DFT results

Crystal  Symmetry  System  Functional  Remark  Result
monoclinic ZrO₂  P2₁/c  Ru-for-Zr substitution (RuZr), total spin moment of 1 μB in the -3 charge state and 0 μB in the -4 charge state, with a metastable structure in the -4 charge state  HSE06 hybrid DFT  one charge is never the lowest (negative U); it has rearranged away from the named sites; such energies were too low in their lab check  optical ionization energy (vertical) for electron detrapping from charge -4 1.20 eV
monoclinic HfO₂  -  Ru-for-Hf substitution (RuHf), total magnetization (μB): 2 for q = +2, 3 for q = +1  DD-r²SCAN  a lower electronic state was found; the host also self-traps holes; such values missed their lab check  vertical valence-band-to-defect transition energy, initial charge +2 2.18 eV
β-Si₃N₄  -  As-for-N substitution (AsN), N sublattice position coordinated by 3 Si atoms, mean separation 1.74 Å, total spin magnetization 1 μB (charge state -1), 0 μB (charge state -2), metastable state of the -2 defect  HSE06 hybrid DFT  one charge is never the lowest (negative U); such energies were too low in their lab check  optical ionization energy (vertical) for electron detrapping from charge -2 2.58 eV; vertical photoluminescence energy for hole capture at charge -2 3.19 eV
alpha-quartz SiO₂  P3₂21  Ga-for-Si substitution next to a H interstitial defect (Ga_Si–Hᵢ), total spin moment of 1 μB in the -1 charge state and 0 μB in the -2 charge state, with a metastable structure in the -2 charge state  HSE06 hybrid DFT  it has rearranged away from the named sites; one charge is never the lowest (negative U); the pair isn't bound at some charges; such energies were too low in their lab check  optical ionization energy (vertical) for electron detrapping from charge -2 3.50 eV; vertical photoluminescence energy for hole capture at charge -2 4.32 eV